formula & space group & system & theory & remark & result \\
\hline
CH$_{3}$C(O)$_{2}$CHC(CH$_{3}$)O* + O* → CH$_{3}$C(O)$_{2}$CHC(CH$_{2}$)O* + OH* step on the (211) surface of Rh & - & - & r²SCAN+rVV10//rev-vdW-DF2 & the same calculation in rev-vdW-DF2 missed its lab check; the slab's lower magnetic state isn't used & reaction barrier referenced to the separately adsorbed reactants 1.04 eV \\
antiparallel bilayer of H-WTe2 on H-MoTe2 midway between AbA BaB and AbA CbC stacking & - & sites lettered from the bottom, anions in capitals, strained to a common lattice & DFT-LDA & not checked against measurements & relative energy with respect to AbA BaB stacking 53.89 meV per unit cell; interlayer distance between facing atomic planes 3.559 Å; change in electrostatic potential from the bottom vacuum to the top vacuum 39.4 mV \\
gas-phase electron-impact dissociative ionization SiHBr$_{2}$I + e⁻ → Br⁺ + SiHBrI + 2e⁻ & - & - & ωB97M-V//ωB97X-D3(BJ) & not checked against measurements & reaction threshold energy from thermochemistry at 0 K 15.51 eV \\
non-crystalline In-Zn oxide of metal composition In:Zn = 1:1 & - & O atom (bonded to 1 In and 2 Zn; 2.70 Å from the defect) at interstitial H (charge -1; as H on metal; nearest metals Zn at 1.6 Å, Zn at 1.8 Å, In at 2.6 Å, In at 2.8 Å and Zn at 3.2 Å) & HSE06 on r²SCAN geometries & such values missed their lab check; a learned potential made the glass; usually not the lowest form at this charge; includes a lasting rearrangement of the glass & ¹⁷O NMR quadrupolar coupling parameter C_Q 4.21 MHz \\
SiHF$_{3}$ adsorbed on the Si-terminated NiSi$_{2}$(111) surface & - & - & detailed balance with unit sticking on optB88-vdW//rev-vdW-DF2 & the same calculation in rev-vdW-DF2 missed its lab check on binding energies & base-10 logarithm of the desorption rate constant in s⁻¹ at 200 °C 12.8; base-10 logarithm of the desorption rate constant in s⁻¹ at 300 °C 13.1; base-10 logarithm of the desorption rate constant in s⁻¹ at 400 °C 13.3 \\
amorphous SiBCN with 8% H (modelled as Si28B24N54C8H10) & - & reaction Si-N + HF → Si-F + H-N of one molecule with one Si-N bond, at one 1.8 Å bond picked for a low transition state, with the attacked Si bonded to 3 N and 1 C, and the leaving N to 3 Si at angles of 100° and 107° to the bond & r²SCAN on r²SCAN+rVV10 geometries & not checked against measurements; the glass is a bond-switching model; this glass's gap and easiest reactions may be those of defects & encounter complex energy relative to the infinitely separated molecule and glass -0.76 eV \\
bare NiAl(110) & - & C atom (in C2H3O; bonded to 3 H and C) of reacted acetic acid (split into C2H3O (on Al and Ni) and OH (on Al and Ni)), coverage 1.08 per nm² & PBEsol ΔSCF on r²SCAN+rVV10 geometries & not checked against measurements; other products may be lower & C 1s binding energy shift with respect to C bound to 3 H and another C in gaseous AcOH (adsorbate-free surface's work function added) -1.92 eV \\
free pair of neutral phosphorus atoms & - & lowest electronic state found, relative to the separate atoms & scalar-relativistic LDA & not checked against measurements & interaction energy at a separation of 0.125 Å 11318.1 eV; interaction energy at a separation of 0.15 Å 8285.1 eV; interaction energy at a separation of 0.2 Å 4806.0 eV; interaction energy at a separation of 0.25 Å 3018.0 eV; interaction energy at a separation of 0.3 Å 2031.8 eV; interaction energy at a separation of 0.35 Å 1455.9 eV \\
amorphous mixed oxide of indium, gallium and zinc in the atomic proportions 2:2:1 & - & In atom (bonded to 6 O at 2.07 to 2.59 Å), defect-free, quenched sample 2 & LAK on r²SCAN geometries & such values missed their lab check, which had only other elements; a learned potential made the glass & ¹¹⁵In NMR quadrupolar coupling parameter C_Q 248 MHz \\
gaseous AlHEt2 & - & name: diethylhydridoaluminium & ωB97M-V//ωB97X-D3(BJ) & - & energy change on structural relaxation of the cation after vertical ionization -0.71 eV \\
a-In-Ga-Zn-O (In:Ga:Zn = 1:3:6) containing an O_i defect & - & at a site where it rests at charge 0 as a peroxide ion, with O bonded to Ga at 1.92 Å, Zn at 2.13 Å, Zn at 2.19 Å, and O bonded to Zn at 2.08 Å, Ga at 2.08 Å & DD-PBE0 & a learned potential made the glass; not checked against measurements, and a related check on crystals missed; a single hole may be bound too weakly; one site in one model; a lower form of another sort isn't counted & (0/-) thermodynamic transition level below the conduction band edge 1.27 eV; acceptor ionization energy (0/-) 2.38 eV \\
cubic CoSi & P2$_{1}$3 & oxygen trapped by the cobalt vacancy, O next to 2 Si and 1 Co, including the vacancy's formation, O taken from H2O with release of H2, removed Co referred to the pure element & r²SCAN & not checked against measurements & heat of solution without zero-point correction 3.26 eV; ZPE-corrected solution energy 3.05 eV \\
aqueous conversion of [Y(C2H5O7P2)(OH)(H2O)6]⁻ (square antiprismatic, singlet, ligand bound by 1 phosphoryl O, protonated at alcohol O and phosphoryl O) to [Y(C2H5O7P2)(OH)(H2O)5]⁻ (square antiprismatic, singlet, ligand bound by 2 phosphoryl O, protonated at alcohol O and phosphoryl O) & - & balanced by liquid water; ligand, in any protonation state: 1-hydroxyethane-1,1-diphosphonate & ωB97M-V/SMD//B3LYP-D4 with 12 explicit outer waters and a learned potential's vibrations & not checked against measurements; unsure by about 10 kJ/mol & ΔG° at 25 °C 27.0 kJ mol⁻¹ \\
SiH2 adsorbed on Ru(0001), with a full layer of H in fcc hollows & - & coverage 0.99 per nm², intact & r²SCAN+rVV10 & a bond of the surface opens & deformation energy of the substrate 0.95 eV; deformation energy of the adsorbate 0.15 eV; interaction energy between the deformed adsorbate and the deformed surface -4.47 eV; dispersion component of the adsorption energy from the nonlocal correlation functional -0.24 eV; change in zero-point energy upon adsorption 0.16 eV; maximum harmonic frequency of the adsorbate 2159 1/cm \\
surface reaction CH$_{3}$CH$_{2}$CH$_{2}$_ads → CH$_{3}$CHCH$_{2}$_ads + H_ads on single-crystal Ni(111) & - & - & RPBE//rev-vdW-DF2 & - & E$_{a}$ from the adsorbed reactant 0.27 eV \\
hydroxylated monoclinic HfO$_{2}$ (-111) facet with 2.3 terminal OH and 2.3 μ-OH groups per nm² & - & P atom (bonded to 3 H, and to Hf of the surface) of intact adsorbed PH3, coverage 0.76 per nm² & r²SCAN+rVV10 & - & shortest P–H bond length 1.41 Å; maximum bond distance r$_{max}$(P–H) 1.42 Å; bond length between adsorbate P and surface Hf 2.88 Å; height above the topmost non-hydrogen atom of the adsorbate-free surface 1.0 Å \\
formation of YF(OH)$_{2}$(H$_{2}$O) and Y(OH)$_{3}$(H$_{2}$O) from HF and Y(OH)$_{2}$(OY(OH)$_{2}$(H$_{2}$O))(H$_{2}$O) in aqueous solution & - & undissociated molecules at 1 mol/L in pure water, no explicit solvent & DLPNO-CCSD(T)/CBS//B3LYP-D4 plus ωB97M-V/SMD solvation & checked against only a few measurements; the continuum hydrates HF too weakly & Δ$_{r}$G(25 °C) -27.9 kJ mol⁻¹ \\
Ge (Fd-3m) with Ga on 0.463% of the Ge sites (2.0×10²⁰ cm⁻³) & - & periodic array of neutral dopants, at the undoped r2SCAN lattice, no spin-orbit coupling, conduction band edge taken at L & LAK on r²SCAN geometries & not checked against measurements & VBM position above E$_{F}$ 0.148 eV; E$_{C}$ − E$_{F}$ 0.887 eV \\
Si_2O≡Si dangling bond near the Si(001)/HfSiO$_{4}$ interface & - & 0.6 Å into the Si from interface 2, the lower (001) face of Si against HfSiO4, total charge 0, reaction: Si• + H2 → Si-H + H & LC-ωPBE + transition-state theory with a kT/h prefactor & one path at one site in one model; the released atom ends up bonded, not free; the same calculation in HSE06 missed its lab check & base-10 logarithm of the zero-point-corrected forward rate in s⁻¹ at 125 °C 0.7; base-10 logarithm of the zero-point-corrected forward rate in s⁻¹ at 400 °C 5.9; log10(k$_{reverse}$ [s⁻¹]) at 125 °C, incl. ZPE -6.0; log10(k$_{reverse}$ [s⁻¹]) at 400 °C, incl. ZPE 1.9 \\
amorphous mixed oxide of indium, gallium and zinc in the atomic proportions 2:1:1 & - & O atom (of those within 4 Å) whose 1s level changes most at an O vacancy (charge +2) & LAK with a full core hole on r²SCAN geometries & such values missed their lab check; a learned potential made the glass; some sites aren't minima in HSE06; some sites include a lasting rearrangement of the glass & centroid energy E$_{c}$ of the O K-edge X-ray absorption spectrum (integration window 528–548 eV, 1 eV broadening, measured ZnO peak as energy calibrant, largest value for 16 sites) 538.95 eV; 1σ of the O K-edge XANES centroid (N = 16 sites) 0.31 eV; ΔE$_{onset}$ at the O K absorption edge (same atom, with defect minus without), mean over 16 sites -0.18 eV; defect-induced shift of the O K-edge XAS onset for the same atom (lowest of 16 sites) -1.23 eV; chemical shift of the O K absorption edge onset relative to the same atom with no defect (top of the range over 16 sites) 0.34 eV; 1σ dispersion of the change in onset position of the oxygen K absorption edge over 16 sites 0.39 eV \\
underdense amorphous InGaZnO$_{4}$ of density 5.24 g/cm³ & - & O atom (bonded to 1 In, 1 Ga and 1 Zn; 3.03 Å from the defect) at an O vacancy (charge 0; the missing O was bonded to 1 Ga and 2 Zn; nearest metals Zn at 1.4 Å, Zn at 1.6 Å, Ga at 1.6 Å, Zn at 3.5 Å and Ga at 3.6 Å) & r²SCAN & not checked against measurements; a learned potential made the glass; with the core hole its sign may differ & initial-state O 1s core-level shift (CLS) from the mean O binding energy in the defect-free film 0.03 eV; initial-state oxygen 1s core-electron binding energy minus that of the same atom without the defect 0.09 eV \\
β-Si$_{3}$N$_{4}$(0001) slab terminated by 6.0 NH$_{2}$ and 6.0 NH per square nanometer of surface & - & N atom (in Cl4H2NSi2; bonded to 2 H and Si; donating an H bond to N) of the adsorbed product of the step N-Si(SiCl3)Cl2* + NH3 → N-Si(SiCl3)Cl(NH2)* + HCl (earlier: Si2Cl6 binds at N-H and loses Cl as HCl; SiCl3 = trichlorosilyl), coverage 0.67 per nm² & PBEsol ΔSCF on r²SCAN+rVV10 geometries & its lab check passed, but had no case like this; the product may have lower forms & N 1s XPS peak position on a binding-energy scale zeroed at the adsorbate-free surface's vacuum level and calibrated with one measured line 402.48 eV; N 1s chemical shift referenced to the substrate's own N 1s line 1.93 eV \\
Si dangling bond (backed by three Si) with As in place of the Si near the interface of SiO2 on Si0.75Ge0.25(001) strained to Si & - & 0.8 Å into the Si0.75Ge0.25 from interface 2 & HSE & one site in one model & net spin moment of the cell at charge 0 0.00 μ_B; d$_{min}$ of the As atom (bond to Si, q = 0) 2.42 Å; partial charge of the arsenic atom from intrinsic atomic orbitals, charge state 0 -0.16 e \\
orthorhombic MoN & Pnma & Ni interstitial migration, axes b < c < a & optB86b-vdW on r²SCAN geometries & not checked against measurements; the perfect host can distort, which makes this less sure & migration energy along [010] 2.45 eV; migration barrier in all three dimensions 2.78 eV; E$_{sol}$ of Ni at the highest saddle point (μ_Ni = E$_{bulk}$) 6.89 eV \\